Computed values

Formula, Symmetry, System, Theory, Remark, Average electron effective mass [m_e]
lithium indate, No. 141, -1% equibiaxial strain in (001), PBE, -, 0.29
CuNa2KO2, No. 107, pressure: 8 GPa, LDA, doubtful, 0.90